r²SCAN predicts that Hf2Se in P63/mmc, #194 has a resistivity ρ at 300 K of 62.7 micro-ohm cm.

r²SCAN gives Ta3MoAl2C2 in P3m1, #156 a resistivity ρ at 300 K of 20.1 micro-ohm cm.

r²SCAN gives NbH in Cccm, #66 a resistivity ρ at 300 K of 9.3 micro-ohm cm.

PBEsol predicts that AlB2-type VB2 in P6/mmm, #191 has a resistivity ρ at 300 K of 7.4 micro-ohm cm. As measured, VB2 (P6/mmm) has a resistivity of 16 μΩ cm (AlB2 type, 293 K).

r²SCAN gives TaW5 in Cmmm, #65 a resistivity ρ at 300 K of 5.2 micro-ohm cm.

r²SCAN predicts that Ca3CuAl3Ge2 in P-62m has a resistivity ρ at 300 K of 29.8 micro-ohm cm.

PBEsol gives Mg6AgZn in I4/mmm, #139 a resistivity ρ at 300 K of 6.5 micro-ohm cm.

PBEsol predicts that HfV2C2 in R-3m has a resistivity ρ at 300 K of 30.0 micro-ohm cm.

PBEsol predicts that Ti4TaMo3Al2 in P4mm, #99 has a resistivity ρ at 300 K of 38.2 micro-ohm cm.

PBEsol predicts that MoTa2W3 in Cmm2, #35 has a resistivity ρ at 300 K of 6.8 micro-ohm cm.

r²SCAN predicts that NbWSi in Fmmm, #69 (at the lattice parameters of HfWSi) has a resistivity ρ at 300 K of 68.2 micro-ohm cm.

r²SCAN gives Ca2ZnAl3 in R-3m, #166 a resistivity ρ at 300 K of 13.1 micro-ohm cm.

r²SCAN predicts that TiMoCu in P4/nmm, #129 has a resistivity ρ at 300 K of 13.0 micro-ohm cm.

r²SCAN gives Hf3TaC4 in Cmmm a resistivity ρ at 300 K of 13.9 micro-ohm cm.

r²SCAN predicts that Mg2AuCu in Fm-3m, #225 (remark: doubtful: two programs disagree under PBEsol) has a resistivity ρ at 300 K of 5.4 micro-ohm cm.

PBEsol predicts that Ta6CN5 in Amm2 has a resistivity ρ at 300 K of 19.4 micro-ohm cm.

PBEsol gives Ti4C3 in C2/m a resistivity ρ at 300 K of 24.8 micro-ohm cm.

r²SCAN predicts that BaLuTe2 in R-3m has a resistivity ρ at 300 K of 26.0 micro-ohm cm.

r²SCAN gives YAgAl in P-62m a resistivity ρ at 300 K of 33.6 micro-ohm cm.

r²SCAN predicts that HfTaW4 in Cmmm (on the lattice of TiTaW4) has a resistivity ρ at 300 K of 6.8 micro-ohm cm.

r²SCAN predicts that MgCu5 in P-62m, #189 has a resistivity ρ at 300 K of 3.8 micro-ohm cm.

r²SCAN predicts that Ti2InC MAX phase (+3.6% (10-10) biaxial strain) has a resistivity ρ at 300 K of 15.1 micro-ohm cm. As measured, unstrained Ti2InC (P63/mmc) has a resistivity of 20 μΩ cm (300 K).

r²SCAN gives Pt2PdGa in Fmmm, #69 a resistivity ρ at 300 K of 22.4 micro-ohm cm.

r²SCAN gives CaCu2SiAs in I4mm (on the lattice of CaPd2SiAs) a resistivity ρ at 300 K of 18.9 micro-ohm cm.